Calculated properties

Calculations on TaF5 adsorbed on Cl-terminated Si(100)-(2×1) with one Cl per dimer atom (coverage 0.85 per nm², reacted: TaF5Cl (with Cl from the surface, on Si)) with HSE06-D3//r2SCAN+rVV10 (remark: not checked against measurements; counts from the monomer, though the vapour can be largely dimers; other products may be lower) yield a reactive adsorption energy from the gas (negative if exothermic) of -0.36 eV.